Relaxed structures from a DFT study of InN (P63mc); wurtzite structure, in tension along [10-10]

They can include metastable forms, forms that only their symmetry keeps from distorting, and reference structures, such as a clean host or a free molecule. Many lattices were held, and may come from another functional.

The crystal (InN), relaxed in r2SCAN with its tensile strain held at 1% and its other strains free:
{"group": "Cmc2_1", "cell": {"a": 3.533, "b": 6.206, "c": 5.709}, "sites": [["In", "4a", 0, 0.166, 0.5017], ["N", "4a", 0, 0.1653, 0.1213]]}

The crystal (InN), relaxed in r2SCAN with its tensile strain held at 2.5% and its other strains free:
{"group": "Cmc2_1", "cell": {"a": 3.515, "b": 6.298, "c": 5.685}, "sites": [["In", "4a", 0, 0.1651, 0.5027], ["N", "4a", 0, 0.1635, 0.1203]]}

The crystal (InN), relaxed in r2SCAN with its tensile strain held at 5% and its other strains free:
{"group": "Cmc2_1", "cell": {"a": 3.488, "b": 6.451, "c": 5.642}, "sites": [["In", "4a", 0, 0.1639, 0.5045], ["N", "4a", 0, 0.1608, 0.1185]]}

The crystal (InN), relaxed in r2SCAN with its tensile strain held at 7.5% and its other strains free:
{"group": "Cmc2_1", "cell": {"a": 3.465, "b": 6.605, "c": 5.592}, "sites": [["In", "4a", 0, 0.1628, 0.5064], ["N", "4a", 0, 0.1586, 0.1166]]}

The crystal (InN), relaxed in r2SCAN with its tensile strain held at 10% and its other strains free:
{"group": "Cmc2_1", "cell": {"a": 3.448, "b": 6.759, "c": 5.536}, "sites": [["In", "4a", 0, 0.1619, 0.5085], ["N", "4a", 0, 0.1571, 0.1145]]}

The crystal (InN), relaxed in r2SCAN with its tensile strain held at 12.5% and its other strains free:
{"group": "Cmc2_1", "cell": {"a": 3.435, "b": 6.912, "c": 5.473}, "sites": [["In", "4a", 0, 0.1609, 0.5108], ["N", "4a", 0, 0.1562, 0.1122]]}

The crystal (InN), relaxed in r2SCAN with its tensile strain held at 15% and its other strains free:
{"group": "Cmc2_1", "cell": {"a": 3.429, "b": 7.066, "c": 5.399}, "sites": [["In", "4a", 0, 0.1609, 0.5135], ["N", "4a", 0, 0.1553, 0.1095]]}

The crystal (InN), relaxed in r2SCAN with its tensile strain held at 17.5% and its other strains free:
{"group": "Cmc2_1", "cell": {"a": 3.451, "b": 7.219, "c": 5.211}, "sites": [["In", "4a", 0, 0.1601, 0.5217], ["N", "4a", 0, 0.1552, 0.1013]]}

The crystal (InN), relaxed in r2SCAN with its tensile strain held at 16.25% and its other strains free:
{"group": "Cmc2_1", "cell": {"a": 3.437, "b": 7.143, "c": 5.313}, "sites": [["In", "4a", 0, 0.1603, 0.5172], ["N", "4a", 0, 0.1553, 0.1058]]}

The crystal (InN), relaxed in r2SCAN with its tensile strain held at 17.19% and its other strains free:
{"group": "Cmc2_1", "cell": {"a": 3.446, "b": 7.2, "c": 5.241}, "sites": [["In", "4a", 0, 0.1601, 0.5204], ["N", "4a", 0, 0.1553, 0.1026]]}

The crystal (InN), relaxed in r2SCAN with its tensile strain held at 17.19% and its other strains free:
{"group": "Cmc2_1", "cell": {"a": 3.454, "b": 7.2, "c": 5.204}, "sites": [["In", "4a", 0, 0.1599, 0.5223], ["N", "4a", 0, 0.1553, 0.1007]]}

The crystal (InN), relaxed in r2SCAN with its tensile strain held at 16.88% and its other strains free:
{"group": "Cmc2_1", "cell": {"a": 3.442, "b": 7.181, "c": 5.269}, "sites": [["In", "4a", 0, 0.1602, 0.5191], ["N", "4a", 0, 0.1552, 0.1039]]}

The crystal (InN), relaxed in PBEsol with its tensile strain held at 1% and its other strains free:
{"group": "Cmc2_1", "cell": {"a": 3.522, "b": 6.186, "c": 5.698}, "sites": [["In", "4a", 0, 0.3341, 0.0015], ["N", "4a", 0, 0.3347, 0.6215]]}

The crystal (InN), relaxed in PBEsol with its tensile strain held at 2.5% and its other strains free:
{"group": "Cmc2_1", "cell": {"a": 3.503, "b": 6.278, "c": 5.675}, "sites": [["In", "4a", 0, 0.335, 0.0025], ["N", "4a", 0, 0.3365, 0.6205]]}

The crystal (InN), relaxed in PBEsol with its tensile strain held at 5% and its other strains free:
{"group": "Cmc2_1", "cell": {"a": 3.476, "b": 6.431, "c": 5.632}, "sites": [["In", "4a", 0, 0.336, 0.0043], ["N", "4a", 0, 0.3393, 0.6187]]}

The crystal (InN), relaxed in PBEsol with its tensile strain held at 7.5% and its other strains free:
{"group": "Cmc2_1", "cell": {"a": 3.453, "b": 6.584, "c": 5.583}, "sites": [["In", "4a", 0, 0.3373, 0.0062], ["N", "4a", 0, 0.3415, 0.6168]]}

The crystal (InN), relaxed in PBEsol with its tensile strain held at 10% and its other strains free:
{"group": "Cmc2_1", "cell": {"a": 3.434, "b": 6.737, "c": 5.529}, "sites": [["In", "4a", 0, 0.1617, 0.5082], ["N", "4a", 0, 0.1569, 0.1148]]}

The crystal (InN), relaxed in PBEsol with its tensile strain held at 12.5% and its other strains free:
{"group": "Cmc2_1", "cell": {"a": 3.421, "b": 6.89, "c": 5.471}, "sites": [["In", "4a", 0, 0.1612, 0.5104], ["N", "4a", 0, 0.1556, 0.1126]]}

The crystal (InN), relaxed in PBEsol with its tensile strain held at 15% and its other strains free:
{"group": "Cmc2_1", "cell": {"a": 3.414, "b": 7.043, "c": 5.396}, "sites": [["In", "4a", 0, 0.3393, 0.0129], ["N", "4a", 0, 0.345, 0.6101]]}

The crystal (InN), relaxed in PBEsol with its tensile strain held at 17.5% and its other strains free:
{"group": "Cmc2_1", "cell": {"a": 3.425, "b": 7.196, "c": 5.253}, "sites": [["In", "4a", 0, 0.3395, 0.0189], ["N", "4a", 0, 0.3453, 0.6041]]}

The crystal (InN), relaxed in PBEsol with its tensile strain held at 17.81% and its other strains free:
{"group": "Cmc2_1", "cell": {"a": 3.432, "b": 7.215, "c": 5.212}, "sites": [["In", "4a", 0, 0.34, 0.021], ["N", "4a", 0, 0.3451, 0.602]]}

The crystal (InN), relaxed in PBEsol with its tensile strain held at 17.81% and its other strains free:
{"group": "Cmc2_1", "cell": {"a": 3.445, "b": 7.215, "c": 5.165}, "sites": [["In", "4a", 0, 0.3402, 0.0234], ["N", "4a", 0, 0.3451, 0.5996]]}

The crystal (InN), relaxed in PBEsol with its tensile strain held at 16.66% and its other strains free:
{"group": "Cmc2_1", "cell": {"a": 3.419, "b": 7.145, "c": 5.329}, "sites": [["In", "4a", 0, 0.1607, 0.5156], ["N", "4a", 0, 0.155, 0.1074]]}

The crystal (InN), relaxed in PBEsol with its tensile strain held at 17.08% and its other strains free:
{"group": "Cmc2_1", "cell": {"a": 3.426, "b": 7.17, "c": 5.273}, "sites": [["In", "4a", 0, 0.3395, 0.0183], ["N", "4a", 0, 0.3453, 0.6047]]}

The crystal (InN), relaxed in RPBE with its tensile strain held at 1% and its other strains free:
{"group": "Cmc2_1", "cell": {"a": 3.597, "b": 6.315, "c": 5.822}, "sites": [["In", "4a", 0, 0.1661, 0.5014], ["N", "4a", 0, 0.1654, 0.1216]]}

The crystal (InN), relaxed in RPBE with its tensile strain held at 2.5% and its other strains free:
{"group": "Cmc2_1", "cell": {"a": 3.58, "b": 6.409, "c": 5.801}, "sites": [["In", "4a", 0, 0.3346, 0.0023], ["N", "4a", 0, 0.3364, 0.6207]]}

The crystal (InN), relaxed in RPBE with its tensile strain held at 5% and its other strains free:
{"group": "Cmc2_1", "cell": {"a": 3.555, "b": 6.566, "c": 5.763}, "sites": [["In", "4a", 0, 0.1646, 0.5037], ["N", "4a", 0, 0.161, 0.1193]]}

The crystal (InN), relaxed in RPBE with its tensile strain held at 7.5% and its other strains free:
{"group": "Cmc2_1", "cell": {"a": 3.534, "b": 6.722, "c": 5.721}, "sites": [["In", "4a", 0, 0.1636, 0.5052], ["N", "4a", 0, 0.1593, 0.1178]]}

The crystal (InN), relaxed in RPBE with its tensile strain held at 10% and its other strains free:
{"group": "Cmc2_1", "cell": {"a": 3.518, "b": 6.878, "c": 5.676}, "sites": [["In", "4a", 0, 0.1638, 0.5066], ["N", "4a", 0, 0.1573, 0.1164]]}

The crystal (InN), relaxed in RPBE with its tensile strain held at 12.5% and its other strains free:
{"group": "Cmc2_1", "cell": {"a": 3.508, "b": 7.035, "c": 5.63}, "sites": [["In", "4a", 0, 0.1637, 0.5081], ["N", "4a", 0, 0.1564, 0.1149]]}

The crystal (InN), relaxed in RPBE with its tensile strain held at 15% and its other strains free:
{"group": "Cmc2_1", "cell": {"a": 3.501, "b": 7.191, "c": 5.579}, "sites": [["In", "4a", 0, 0.1643, 0.5095], ["N", "4a", 0, 0.1558, 0.1135]]}

The crystal (InN), relaxed in RPBE with its tensile strain held at 17.5% and its other strains free:
{"group": "Cmc2_1", "cell": {"a": 3.502, "b": 7.347, "c": 5.526}, "sites": [["In", "4a", 0, 0.1646, 0.5111], ["N", "4a", 0, 0.1566, 0.1119]]}

The crystal (InN), relaxed in RPBE with its tensile strain held at 22.5% and its other strains free:
{"group": "Cmc2_1", "cell": {"a": 3.52, "b": 7.66, "c": 5.409}, "sites": [["In", "4a", 0, 0.17, 0.5146], ["N", "4a", 0, 0.1593, 0.1084]]}

The crystal (InN), relaxed in RPBE with its tensile strain held at 20% and its other strains free:
{"group": "Cmc2_1", "cell": {"a": 3.506, "b": 7.504, "c": 5.476}, "sites": [["In", "4a", 0, 0.1672, 0.5125], ["N", "4a", 0, 0.1576, 0.1105]]}

The crystal (InN), relaxed in RPBE with its tensile strain held at 25% and its other strains free:
{"group": "Cmc2_1", "cell": {"a": 3.589, "b": 7.816, "c": 5.983}, "sites": [["In", "4a", 0, 0.2286, 0.4866], ["N", "4a", 0, 0.1798, 0.1364]]}
